| Crystal | Symmetry | Case | Theory | Result |
|---|---|---|---|---|
| Ba₅Au₂O₈ | I4/mmm | - | HSE06 | calculated least direct gap 2.85 eV; calculated band gap with spin-orbit coupling 2.86 eV |
| Ni₈Pd₃As₄ | Fm3̄m | He interstitial defect | r2SCAN | volume that one added He atom takes up 9.1 Å³; change of the cell's net moment with one He atom added 0.00 μB |